DFT results

With harmonic transition-state theory on r²SCAN+rVV10//rev-vdW-DF2, we obtain for the loss of one H atom from adsorbed CHCHNH to the Co/Si-terminated CoSi2(110) surface, leaving CHCHN* and H* (remark: the same calculation in rev-vdW-DF2 missed its lab check on barriers) a log10 of the forward rate constant in s⁻¹ at 200 °C of -0.6, a log10 of the forward rate constant in s⁻¹ at 300 °C of 1.8, a log10 of the forward rate constant in s⁻¹ at 400 °C of 3.5 and a 300 °C reverse rate constant per site at unit coverages, log10(k/s⁻¹) of 3.1.
Calculations on *SiBrCH3 → *CH3 + *SiBr on the Si-terminated (110) facet of Mo5Si3 with harmonic transition-state theory on r²SCAN+rVV10//rev-vdW-DF2 (remark: the same calculation in rev-vdW-DF2 missed its lab check on barriers) yield a log10 of the forward rate constant in s⁻¹ at 200 °C of -4.5, a log10 of the forward rate constant in s⁻¹ at 300 °C of -1.4, a log10 of the forward rate constant in s⁻¹ at 400 °C of 0.7 and a 300 °C reverse rate constant per site at unit coverages, log10(k/s⁻¹) of 1.4.
With harmonic transition-state theory on RPBE//rev-vdW-DF2, we obtain for the reaction Ir(hfac)(CO)2* + O* → Ir(hfac)(CO)* + CO2* on Ir(211) (hfac: hexafluoroacetylacetonate) (remark: only an estimate, as no saddle converged) a log₁₀(k1/s⁻¹), forward step, per site with θ = 1 for each adsorbed reactant, T = 200 °C of -7.1, a log₁₀(k1/s⁻¹), forward step, per site with θ = 1 for each adsorbed reactant, T = 300 °C of -3.5, a log₁₀(k1/s⁻¹), forward step, per site with θ = 1 for each adsorbed reactant, T = 400 °C of -1.1 and a 300 °C reverse rate constant per site at unit coverages, log10(k/s⁻¹) of 1.3.
Calculations on the conversion of adsorbed MoF2 and adsorbed hydrogen into adsorbed MoF and adsorbed HF on Mo(321) with harmonic transition-state theory on RPBE//rev-vdW-DF2 yield a log₁₀(k1/s⁻¹), forward step, per site with θ = 1 for each adsorbed reactant, T = 200 °C of -5.4, a log₁₀(k1/s⁻¹), forward step, per site with θ = 1 for each adsorbed reactant, T = 300 °C of -2.1, a log₁₀(k1/s⁻¹), forward step, per site with θ = 1 for each adsorbed reactant, T = 400 °C of 0.3 and a 300 °C reverse rate constant per site at unit coverages, log10(k/s⁻¹) of 7.6.
Calculations on Ru(chd)(CO)* -> Ru(CO)* + chd* on ruthenium(10-11) (chd: 1,3-cyclohexadiene) with harmonic transition-state theory on RPBE//rev-vdW-DF2 (remark: an adsorbate's ring lies on the surface, and has nearly left its metal; close to its periodic image, so may depend on the cell's size; the barrier may be too low, as DFT didn't follow the whole path; DFT didn't follow the whole path) yield a log10 of the forward rate constant in s⁻¹ at 200 °C of 0.5, a log10 of the forward rate constant in s⁻¹ at 300 °C of 2.7 and a log10 of the forward rate constant in s⁻¹ at 400 °C of 4.3.
With harmonic transition-state theory on optB88-vdW//rev-vdW-DF2, we obtain for the reaction AlH3* → AlH2* + H* on Al-terminated NiAl(100) (remark: the same calculation in rev-vdW-DF2 missed its lab check on barriers) a log10 of the forward rate constant in s⁻¹ at 200 °C of 9.6, a log10 of the forward rate constant in s⁻¹ at 300 °C of 10.3, a log10 of the forward rate constant in s⁻¹ at 400 °C of 10.8, a 300 °C reverse rate constant per site at unit coverages, log10(k/s⁻¹) of 8.6 and a log10 of the reaction probability per gas-surface collision at 300 °C of 0.0.
With harmonic transition-state theory on rev-vdW-DF2, we obtain for the reaction Rh(hfac)(CO)2* → Rh(hfac)(CO)* + CO* on Rh(111) precovered with 5.7 CO per nm² (1.57 nm² cell, hfac: hexafluoroacetylacetonate) (remark: this method missed its lab check on clean surfaces' barriers; may be too fast, as any rise to the separated fragments isn't counted) a log10 of the forward rate constant in s⁻¹ at 200 °C of 10.4, a log10 of the forward rate constant in s⁻¹ at 300 °C of 11.0, a log10 of the forward rate constant in s⁻¹ at 400 °C of 11.3 and a log10 of the reactive sticking probability at 300 °C, assuming no blocking by the layer of 0.0.
With harmonic transition-state theory on RPBE//rev-vdW-DF2, we obtain for the reaction Hf(cyclo[CCHCHCHCH])Cp(NH)Cl* → HfCp(NH)Cl* + cyclo[CCHCHCHCH]* on Hf/N-terminated HfN(100) (remark: DFT didn't follow the whole path) a log10 of the forward rate constant in s⁻¹ at 200 °C of -0.9, a log10 of the forward rate constant in s⁻¹ at 300 °C of 1.3, a log10 of the forward rate constant in s⁻¹ at 400 °C of 2.9 and a 300 °C reverse rate constant per site at unit coverages, log10(k/s⁻¹) of 5.4.
Calculations on the reaction CuH* + H* → Cu* + H2* on Al/Cu-terminated η2-CuAl(001) (axes b < c < a) with harmonic transition-state theory on RPBE//rev-vdW-DF2 (remark: the saddle is only one stage's, and another may be higher; a lower minimum lies just before the saddle; DFT didn't follow the whole path) yield a log₁₀(k1/s⁻¹), forward step, per site with θ = 1 for each adsorbed reactant, T = 200 °C of 4.0, a log₁₀(k1/s⁻¹), forward step, per site with θ = 1 for each adsorbed reactant, T = 300 °C of 5.6 and a log₁₀(k1/s⁻¹), forward step, per site with θ = 1 for each adsorbed reactant, T = 400 °C of 6.8.
With harmonic transition-state theory on optB88-vdW//rev-vdW-DF2, we obtain for SiICH3* dissociation to SiCH3* and I* on Mo/Si-terminated t-MoSi2(110) (remark: the same calculation in rev-vdW-DF2 missed its lab check on barriers; the saddle has no imaginary mode on a rigid slab) a log10 of the forward rate constant in s⁻¹ at 200 °C of 12.4, a log10 of the forward rate constant in s⁻¹ at 300 °C of 12.5, a log10 of the forward rate constant in s⁻¹ at 400 °C of 12.5 and a 300 °C reverse rate constant per site at unit coverages, log10(k/s⁻¹) of 7.8.